DFT results

binary-encounter-Bethe (BEB) theory on Hartree-Fock orbitals with an ωB97M-V threshold gives gaseous ZrHF (name: fluorohydridozirconium) (remark: not checked against measurements; Hartree-Fock's electronic state may differ from DFT's) a Maxwellian electron-impact ionization rate coefficient at T<sub>e</sub> = 2 eV of 8e-16 m³/s, a Maxwellian electron-impact ionization rate coefficient at T<sub>e</sub> = 3 eV of 3.9e-15 m³/s, a Maxwellian electron-impact ionization rate coefficient at T<sub>e</sub> = 5 eV of 1.6e-14 m³/s and a Maxwellian electron-impact ionization rate coefficient at T<sub>e</sub> = 10 eV of 6.1e-14 m³/s.

binary-encounter-Bethe (BEB) theory on Hartree-Fock orbitals with an ωB97M-V threshold predicts that gaseous Y(OMe) (name: methoxoyttrium) (remark: not checked against measurements; Hartree-Fock's electronic state may differ from DFT's) has a Maxwellian electron-impact ionization rate coefficient at T<sub>e</sub> = 2 eV of 3.6e-15 m³/s, a Maxwellian electron-impact ionization rate coefficient at T<sub>e</sub> = 3 eV of 1.3e-14 m³/s, a Maxwellian electron-impact ionization rate coefficient at T<sub>e</sub> = 5 eV of 4.1e-14 m³/s and a Maxwellian electron-impact ionization rate coefficient at T<sub>e</sub> = 10 eV of 1.2e-13 m³/s.

binary-encounter-Bethe (BEB) theory on Hartree-Fock orbitals with an ωB97M-V threshold predicts that gaseous SiF(NH2) (name: amidofluorosilicon) (remark: not checked against measurements) has a Maxwellian electron-impact ionization rate coefficient at T<sub>e</sub> = 2 eV of 1.9e-16 m³/s, a Maxwellian electron-impact ionization rate coefficient at T<sub>e</sub> = 3 eV of 1.4e-15 m³/s, a Maxwellian electron-impact ionization rate coefficient at T<sub>e</sub> = 5 eV of 8.7e-15 m³/s and a Maxwellian electron-impact ionization rate coefficient at T<sub>e</sub> = 10 eV of 4.3e-14 m³/s.

binary-encounter-Bethe (BEB) theory on Hartree-Fock orbitals with an ωB97M-V threshold predicts that gaseous Ru(CO)(N2) (name: carbonyl(dinitrogen)ruthenium) (remark: not checked against measurements; Hartree-Fock's electronic state may differ from DFT's) has a Maxwellian electron-impact ionization rate coefficient at T<sub>e</sub> = 2 eV of 7e-16 m³/s, a Maxwellian electron-impact ionization rate coefficient at T<sub>e</sub> = 3 eV of 4e-15 m³/s, a Maxwellian electron-impact ionization rate coefficient at T<sub>e</sub> = 5 eV of 2e-14 m³/s and a Maxwellian electron-impact ionization rate coefficient at T<sub>e</sub> = 10 eV of 8.5e-14 m³/s.

binary-encounter-Bethe (BEB) theory on Hartree-Fock orbitals with an ωB97M-V threshold gives gaseous GeCpMe3 (name: (cyclopentadienyl)trimethylgermane) (remark: not checked against measurements) a Maxwellian electron-impact ionization rate coefficient at T<sub>e</sub> = 2 eV of 8.1e-16 m³/s, a Maxwellian electron-impact ionization rate coefficient at T<sub>e</sub> = 3 eV of 5.5e-15 m³/s, a Maxwellian electron-impact ionization rate coefficient at T<sub>e</sub> = 5 eV of 3.3e-14 m³/s and a Maxwellian electron-impact ionization rate coefficient at T<sub>e</sub> = 10 eV of 1.6e-13 m³/s.

binary-encounter-Bethe (BEB) theory on Hartree-Fock orbitals with an ωB97M-V threshold gives gaseous Zn(SH)2 (name: bis(sulfanyl)zinc) (remark: not checked against measurements) a Maxwellian electron-impact ionization rate coefficient at T<sub>e</sub> = 2 eV of 4.3e-16 m³/s, a Maxwellian electron-impact ionization rate coefficient at T<sub>e</sub> = 3 eV of 3.3e-15 m³/s, a Maxwellian electron-impact ionization rate coefficient at T<sub>e</sub> = 5 eV of 1.9e-14 m³/s and a Maxwellian electron-impact ionization rate coefficient at T<sub>e</sub> = 10 eV of 8.7e-14 m³/s.

binary-encounter-Bethe (BEB) theory on Hartree-Fock orbitals with an ωB97M-V threshold predicts that gaseous Y(OH)2 (name: dihydroxoyttrium) (remark: not checked against measurements; Hartree-Fock's electronic state may differ from DFT's) has a Maxwellian electron-impact ionization rate coefficient at T<sub>e</sub> = 2 eV of 2.5e-15 m³/s, a Maxwellian electron-impact ionization rate coefficient at T<sub>e</sub> = 3 eV of 8.6e-15 m³/s, a Maxwellian electron-impact ionization rate coefficient at T<sub>e</sub> = 5 eV of 2.8e-14 m³/s and a Maxwellian electron-impact ionization rate coefficient at T<sub>e</sub> = 10 eV of 8.6e-14 m³/s.

binary-encounter-Bethe (BEB) theory on Hartree-Fock orbitals with an ωB97M-V threshold predicts that gaseous Al(OEt) (name: ethoxoaluminium) (remark: not checked against measurements) has a Maxwellian electron-impact ionization rate coefficient at T<sub>e</sub> = 2 eV of 4.8e-16 m³/s, a Maxwellian electron-impact ionization rate coefficient at T<sub>e</sub> = 3 eV of 3.1e-15 m³/s, a Maxwellian electron-impact ionization rate coefficient at T<sub>e</sub> = 5 eV of 1.7e-14 m³/s and a Maxwellian electron-impact ionization rate coefficient at T<sub>e</sub> = 10 eV of 7.7e-14 m³/s.

binary-encounter-Bethe (BEB) theory on Hartree-Fock orbitals with an ωB97M-V threshold gives gaseous GeCl4(NH3) (name: amminetetrachlorogermanium) (remark: not checked against measurements) a Maxwellian electron-impact ionization rate coefficient at T<sub>e</sub> = 2 eV of 3e-16 m³/s, a Maxwellian electron-impact ionization rate coefficient at T<sub>e</sub> = 3 eV of 3e-15 m³/s, a Maxwellian electron-impact ionization rate coefficient at T<sub>e</sub> = 5 eV of 2.2e-14 m³/s and a Maxwellian electron-impact ionization rate coefficient at T<sub>e</sub> = 10 eV of 1.2e-13 m³/s.

binary-encounter-Bethe (BEB) theory on Hartree-Fock orbitals with an ωB97M-V threshold gives gaseous InF(OH) (name: fluoro(hydroxo)indium) (remark: not checked against measurements) a Maxwellian electron-impact ionization rate coefficient at T<sub>e</sub> = 2 eV of 1.2e-16 m³/s, a Maxwellian electron-impact ionization rate coefficient at T<sub>e</sub> = 3 eV of 9.4e-16 m³/s, a Maxwellian electron-impact ionization rate coefficient at T<sub>e</sub> = 5 eV of 6.3e-15 m³/s and a Maxwellian electron-impact ionization rate coefficient at T<sub>e</sub> = 10 eV of 3.6e-14 m³/s.

binary-encounter-Bethe (BEB) theory on Hartree-Fock orbitals with an ωB97M-V threshold predicts that gaseous MoBr(CO)2 (name: bromodicarbonylmolybdenum) (remark: not checked against measurements; Hartree-Fock's electronic state may differ from DFT's; a ground state's spin is unsure) has a Maxwellian electron-impact ionization rate coefficient at T<sub>e</sub> = 2 eV of 4.6e-16 m³/s, a Maxwellian electron-impact ionization rate coefficient at T<sub>e</sub> = 3 eV of 3.4e-15 m³/s, a Maxwellian electron-impact ionization rate coefficient at T<sub>e</sub> = 5 eV of 2e-14 m³/s and a Maxwellian electron-impact ionization rate coefficient at T<sub>e</sub> = 10 eV of 9.7e-14 m³/s.

binary-encounter-Bethe (BEB) theory on Hartree-Fock orbitals with an ωB97M-V threshold gives gaseous RhOI2 (name: diiodooxorhodium) (remark: not checked against measurements; Hartree-Fock's electronic state may differ from DFT's) a Maxwellian electron-impact ionization rate coefficient at T<sub>e</sub> = 2 eV of 6.1e-16 m³/s, a Maxwellian electron-impact ionization rate coefficient at T<sub>e</sub> = 3 eV of 4.6e-15 m³/s, a Maxwellian electron-impact ionization rate coefficient at T<sub>e</sub> = 5 eV of 2.7e-14 m³/s and a Maxwellian electron-impact ionization rate coefficient at T<sub>e</sub> = 10 eV of 1.2e-13 m³/s.

binary-encounter-Bethe (BEB) theory on Hartree-Fock orbitals with an ωB97M-V threshold predicts that gaseous PdOBr (name: bromooxopalladium) (remark: not checked against measurements; its ionization threshold is unsure; Hartree-Fock's electronic state may differ from DFT's) has a Maxwellian electron-impact ionization rate coefficient at T<sub>e</sub> = 2 eV of 3.7e-16 m³/s, a Maxwellian electron-impact ionization rate coefficient at T<sub>e</sub> = 3 eV of 2.8e-15 m³/s, a Maxwellian electron-impact ionization rate coefficient at T<sub>e</sub> = 5 eV of 1.6e-14 m³/s and a Maxwellian electron-impact ionization rate coefficient at T<sub>e</sub> = 10 eV of 7.7e-14 m³/s.

binary-encounter-Bethe (BEB) theory on Hartree-Fock orbitals with an ωB97M-V threshold gives gaseous Te(OMe)2 (name: dimethoxotellurium) (remark: not checked against measurements) a Maxwellian electron-impact ionization rate coefficient at T<sub>e</sub> = 2 eV of 5.9e-16 m³/s, a Maxwellian electron-impact ionization rate coefficient at T<sub>e</sub> = 3 eV of 3.6e-15 m³/s, a Maxwellian electron-impact ionization rate coefficient at T<sub>e</sub> = 5 eV of 1.9e-14 m³/s and a Maxwellian electron-impact ionization rate coefficient at T<sub>e</sub> = 10 eV of 9.2e-14 m³/s.

binary-encounter-Bethe (BEB) theory on Hartree-Fock orbitals with an ωB97M-V threshold gives gaseous Fe(C4H6)(CO)3 (name: (butadiene)tricarbonyliron) (remark: not checked against measurements; Hartree-Fock's electronic state may differ from DFT's) a Maxwellian electron-impact ionization rate coefficient at T<sub>e</sub> = 2 eV of 5.1e-16 m³/s, a Maxwellian electron-impact ionization rate coefficient at T<sub>e</sub> = 3 eV of 3.3e-15 m³/s, a Maxwellian electron-impact ionization rate coefficient at T<sub>e</sub> = 5 eV of 2e-14 m³/s and a Maxwellian electron-impact ionization rate coefficient at T<sub>e</sub> = 10 eV of 1.1e-13 m³/s.

binary-encounter-Bethe (BEB) theory on Hartree-Fock orbitals with an ωB97M-V threshold predicts that gaseous TaF2(OH) (name: difluoro(hydroxo)tantalum) (remark: not checked against measurements; Hartree-Fock's electronic state may differ from DFT's) has a Maxwellian electron-impact ionization rate coefficient at T<sub>e</sub> = 2 eV of 6e-16 m³/s, a Maxwellian electron-impact ionization rate coefficient at T<sub>e</sub> = 3 eV of 3e-15 m³/s, a Maxwellian electron-impact ionization rate coefficient at T<sub>e</sub> = 5 eV of 1.3e-14 m³/s and a Maxwellian electron-impact ionization rate coefficient at T<sub>e</sub> = 10 eV of 5.6e-14 m³/s.